Computed values

Calculations on a surface Mo atom (bonded to 10 Mo, and to N of the adsorbate; 0.2 Å above the adsorbate-free surface's top heavy atom) beside intact adsorbed HfCp(NMe2)3 on bare Mo(110) (coverage 0.89 per nm²) with r2SCAN ΔSCF on r2SCAN+rVV10 geometries (remark: its lab check passed, but had no case like this; partly dissociated, with a bond stretched by over 18%) yield an EB(Mo 3d5/2) (EF = 0, calibrated to one experimental line) of 227.79 eV, a Mo 3d5/2 binding energy shift relative to the substrate peak of -0.11 eV, an initial-state term of ΔEB(Mo 3d5/2) relative to the substrate line of 0.01 eV and a final-state contribution to the Mo 3d5/2 core-level shift relative to the substrate peak of -0.12 eV.